DFT results

[PBE] TiTaSi4 in #22, Ta_Ti^{×}, 36-atom supercell, referenced to the pure elements: formation energy E_f = 0.45 eV
[PBE] ordered NiGe0.5Si0.5 in #25, V_Si^{×}, 32-atom supercell, referenced to the pure elements: formation energy E_f = 1.82 eV